Calculated properties

formula, symmetry, case, functional, remark, substitution energy [eV]
monoclinic Cd3Hg2S3Se2, C2, "Tl substitutional on Hg (Tl_{Hg}), 1/6 substitution", HSE06, doubtful: it includes the strain energy of another functional's geometry, 0.7
cubic Sc4Si3, I-43d, "As substitutional on Si (As_{Si}), 1/12 substitution", TM, doubtful: it includes the strain energy of another functional's geometry, -1.2
tetragonal AuS2Tl, P4/mbm, "Co substitutional on Au (Co_{Au}), 1/8 substitution", BLYP, doubtful: it includes the strain energy of another functional's geometry, -0.6
alpha-cristobalite GeO2, P4_12_12, "Sb substitutional on Ge (Sb_{Ge}), 1/8 substitution", PBEsol, -, 2.4
tetragonal CoNbRu5Ta, P4/mmm, "Pt substitutional on Co (Pt_{Co}), 1/4 substitution", r2SCAN, -, -1.3
rhombohedral In2N7Sc3Y2, R3m, "Hf substitutional on Sc (Hf_{Sc}) (site 3 of 3), 1/9 substitution", r2SCAN, doubtful, 0.1
rhombohedral CsS2Sc, R3m, "Sb substitutional on S (Sb_{S}) (site 2 of 2), 1/14 substitution", r2SCAN, -, 4.0
monoclinic S4Sn3Te4Ti, Cm, "Cl substitutional on Te (Cl_{Te}) (site 1 of 3), 1/8 substitution", r2SCAN, -, -1.5